Simulation summary

r²SCAN+rVV10 run on otherwise H-terminated Si(001)-(2×1) with rebonded SB steps, reaction Si2H6(g) → Si2H5* + H* (dissociative adsorption) at the two atoms of the upper terrace's last dimer (bare Si and bare Si), 4.73 nm² cell (remark: a bare dimer is flat rather than buckled in some state) finished: zero-point vibrational contribution to the activation energy out of the adsorbed precursor state = 0.00 eV, ZPE correction to the apparent activation barrier, measured from the separated reactants = 0.01 eV, ZPE contribution to the adsorption energy of the precursor state before reaction = 0.02 eV, ZPE contribution to the overall reaction energy, from the separated reactants to the product = 0.05 eV
r²SCAN run on MoP in P-6m2, free-standing 0.44 nm diameter [10-10] nanowire, 6 atoms per repeat, as Mo3P3 (remark: partly reconstructed from the ideal cut; magnetic here, unlike the bulk, perhaps spuriously; another spin state competes) finished: density of states at the Fermi level = 0.427 states/(eV atom)